Calculated properties

r²SCAN predicts that Zr2AgSn (space group P4/mmm, #123) has a Zr 4d partial density of states at the Fermi level per eV per Zr atom of 1.34, an Ag 4d partial density of states at the Fermi level per eV per Ag atom of 0.080, a Sn 5s partial density of states at the Fermi level per eV per Sn atom of 0.008 and a Sn 5p partial density of states at the Fermi level per eV per Sn atom of 0.31. r2SCAN+rVV10 predicts that C12H10N2O3 (space group P-1) has a splitting of the top two valence bands of 0.34 eV. r²SCAN gives Ca6Au5Ge (space group Cmmm, #65) a per-atom electron population of the occupied Au(5d) states of 9.9, an occupied Au 5d band center relative to the Fermi level of -4.63 eV, a per-atom electron population of the occupied Ge(4s) states of 1.7, an occupied Ge 4s band center relative to the Fermi level of -7.87 eV, a per-atom electron population of the occupied Ge(4p) states of 4.1 and an occupied Ge 4p band center relative to the Fermi level of -1.42 eV. r²SCAN predicts that Pd4AgP (space group C2/c, #15) has an ωp of 4.04 eV, an rms Fermi velocity ⟨v_F²⟩^(1/2) of 5.40 ×10⁵ m/s, a λ × ρ0 of 17.1 ×10⁻¹⁶ Ω m², a smallest principal plasma frequency of 3.48 eV, a largest intraband plasma frequency of 4.56 eV and a product of resistivity and electron mean free path along the most favourable axis of 13.5 ×10⁻¹⁶ Ω m². r2SCAN+rVV10 predicts that Na3Tm2BiTe6 (space group C2/m, #12) has a splitting of the top two valence bands of 0.00 eV. r²SCAN gives CaAuGaAl (space group Cmc21, #36) a Ca 3d partial density of states at the Fermi level per eV per Ca atom of 0.29, an Au 5d partial density of states at the Fermi level per eV per Au atom of 0.052, a Ga 4s partial density of states at the Fermi level per eV per Ga atom of 0.027, a Ga 4p partial density of states at the Fermi level per eV per Ga atom of 0.27 and an Al 3p partial density of states at the Fermi level per eV per Al atom of 0.27. HSE predicts that Y4BiSb3 (space group Pm-3m) has a computed bandgap of 0.0 eV. r²SCAN predicts that Zn3Ga (space group I4/mmm, #139) has a mean atoms-in-molecules (AIM) basin volume for Zn of 14.6 Å3 and a mean atoms-in-molecules (AIM) basin volume for Ga of 16.6 Å3. r²SCAN predicts that Sr2La2MgRu3O12 (space group P21/c, #14) has a La quadrupolar coupling constant CQ (absolute value) of 59.4 MHz, a position of the highest-frequency peak in the lanthanum NQR spectrum of 11.9 MHz, a main component Vzz of the EFG tensor at Mg of 2.13 ×10²¹ V/m², a ηQ(Mg) of 0.10, a Mg quadrupolar coupling constant CQ (absolute value) of 10.3 MHz and a position of the highest-frequency peak in the magnesium NQR spectrum of 3.07 MHz. r2SCAN shifted to the HSE06 gap gives CsPm(SeO4)2 (space group P-3, #147) a no(589 nm) of 1.62 and a refractive index nc at 589 nm of 1.64. r2SCAN+U gives CaNi2PaO6 (space group P21, #4) a cell volume per atom of 13 Å^3/atom. r2SCAN+rVV10 gives Ba2LuInSe5 (space group Cmc21) an elastic modulus c44 of 20.8 GPa, an elastic modulus c55 of 33.9 GPa and an elastic modulus c66 of 26.2 GPa. r²SCAN gives Bi2Te2O5(TeO3)2 (space group P21/c) a per-atom electron population of the occupied Te(5p) states of 1.9, a mean energy of the filled tellurium 5p states measured from the valence band edge of -4.21 eV, a per-atom electron population of the occupied O(2p) states of 5.0 and a mean energy of the filled oxygen 2p states measured from the valence band edge of -2.70 eV. r²SCAN gives Ba3SrTi4O12 (space group I4mm) a splitting of the top two valence bands of 0.18 eV. r²SCAN predicts that Ni6ZnAl (space group P-6m2) has a main component Vzz of the EFG tensor at Zn of -0.02 ×10²¹ V/m², a main component Vzz of the EFG tensor at Al of -0.13 ×10²¹ V/m², a ηQ(Al) of 0.00, an Al quadrupolar coupling constant CQ (absolute value) of 0.464 MHz and a position of the highest-frequency peak in the aluminum NQR spectrum of 0.139 MHz. r²SCAN gives Cs2Pb(CO3)2 (space group R-3m, #166) a mean atoms-in-molecules (AIM) charge on Cs of 0.88 e, a mean atoms-in-molecules (AIM) charge on Pb of 1.56 e, a mean atoms-in-molecules (AIM) charge on C of 2.32 e and a mean atoms-in-molecules (AIM) charge on O of -1.33 e. r2SCAN+rVV10 predicts that Rb2Li2ZrSe4 (space group C2/m, #12) has an E_form of -1.5 eV/atom. HSE predicts that RbNaRhCl6 (space group P312, #149) has a computed Eg^dir of 1.54 eV. r²SCAN gives Pt2Ag2Au5 (space group P-1, #2) a ρλ along the worst axis of 13.5 ×10⁻¹⁶ Ω m². HSE gives CuSnF5 (space group C2/c) a computed bandgap of 0.9 eV. r2SCAN+rVV10 predicts that PtS2 (space group P63mc, #186) has a splitting of the top two valence bands of 0.00 eV. r2SCAN+U+rVV10 predicts that In3TiBr6 (space group P21/c, #14) has a Ti magnetic moment of 0.89 μB. r2SCAN+rVV10 gives Ba2ScSnSe5 (space group Cmc21, #36) a per-atom electron population of the occupied Se(4p) states of 4.9 and an occupied Se 4p band center relative to the Fermi level of -3.06 eV. r2SCAN+rVV10 shifted to the HSE06 gap gives Rb2Ce2ZrSe6 (space group C2/m, #12) a refractive index n for 589 nm light polarised normal to (001) of 2.09, a refractive index na at 589 nm of 2.28 and a nb(589 nm) of 2.29. r²SCAN gives Zr2MoNi (space group P4/mmm) a Zr–Ni nearest-neighbor distance of 2.83 Å and a Zr–Mo nearest-neighbor distance of 2.84 Å. r²SCAN gives SrCu2Al2 (space group I4/mmm, #139) an interband part of Im ε(ω) at a photon energy of 0.5 eV of 35, an interband part of Im ε(ω) at a photon energy of 0.75 eV of 20, an interband part of Im ε(ω) at a photon energy of 1 eV of 25, an interband part of Im ε(ω) at a photon energy of 1.25 eV of 28, an interband part of Im ε(ω) at a photon energy of 1.5 eV of 22 and an interband part of Im ε(ω) at a photon energy of 2 eV of 13. r²SCAN gives ScCoAs (space group Pnma, #62) a ρλ along the worst axis of 133 ×10⁻¹⁶ Ω m² and a transport spin polarisation of 30 %. r²SCAN predicts that Pt6CuIn (space group P4/mmm) has a Pt 5d partial density of states at the Fermi level per eV per Pt atom of 0.99, a Cu 3d partial density of states at the Fermi level per eV per Cu atom of 0.41, an In 5s partial density of states at the Fermi level per eV per In atom of 0.25 and an In 5p partial density of states at the Fermi level per eV per In atom of 0.15. r2SCAN+rVV10 predicts that C25H31O2Rh (space group P1, #1) has a G of 6.6 GPa, a Young's modulus of 16.8 GPa, a Poisson coefficient of 0.28, a calculated density of 1.57 g/cm3, a K of 12.4 GPa and a universal elastic anisotropy index of 2.3. r²SCAN gives Ti12SnSb3 (space group Pmmm, #47) an elastic modulus c11 of 220 GPa, an elastic modulus c12 of 71.2 GPa, an elastic modulus c13 of 67.9 GPa, an elastic modulus c22 of 219 GPa, an elastic modulus c23 of 65.8 GPa and an elastic modulus c33 of 223 GPa. r2SCAN+rVV10 predicts that C6H16Ag2Br4N2 (space group P21/c, #14) has a hydrostatic pressure coefficient of the energy gap of 12.8 meV/GPa, a computed volume deformation potential of the band gap aV of -0.21 eV, a computed derivative of the smallest direct gap with respect to ln V of -0.28 eV and a K of 16.0 GPa. GW (G0W0@r2SCAN) predicts that Cd5SeS4 (space group R3m) has a computed Eg^dir of 1.99 eV, a Z factor at the valence band edge of 0.77, a quasiparticle weight at the conduction band minimum of 0.81, a computed band gap with SOC of 1.89 eV and a computed lowest direct energy gap with spin–orbit effects of 1.89 eV.